Formula  Space group  Functional  Remark  Total Fermi surface area, summed over both spins [Å⁻²]  ⟨vF⟩ [×10⁵ m/s]  DOS at EF [states/(eV atom)]
Li2AuIn  F-43m  TASK  not checked against measurements  30.7  12.2  0.275
Sc2RuIn  P4/mmm  hybrid DFT (HSE06)  not checked against measurements  15.8  8.23  0.242
beta-lithium aluminide  -  LAK  not checked against measurements  5.70  5.18  0.146
Ru2B3  P63/mmc  hybrid DFT (HSE06)  not checked against measurements  20.8  8.59  0.156
NbAu2  P6/mmm  DFT (r2SCAN)  not checked against measurements; the lattice has imaginary phonons at 295 K in one or more functionals  17.6  7.72  0.274
LiPd  P-6m2  RPBE  not checked against measurements  24.7  8.69  0.292
CrB-type vanadium monoboride  -  hybrid DFT (HSE06)  not checked against measurements  21.1  5.68  0.219
Cr3Si-type trimolybdenum silicide  -  r2SCAN with spin–orbit coupling  not checked against measurements  31.5  6.67  0.437
L12 LaSn3  Pm-3m  RPBE  not checked against measurements; the lattice has imaginary phonons at 295 K in one or more functionals  30.7  9.15  0.693
6R-calcium disilicide  R-3m  hybrid DFT (HSE06)  not checked against measurements  6.21  7.04  0.129
PdCd  P4/mmm  DFT (r2SCAN)  not checked against measurements  25.9  12.4  0.233
rock-salt hafnium nitride  Fm-3m  DFT (r2SCAN)  not checked against measurements  46.4  11.7  0.297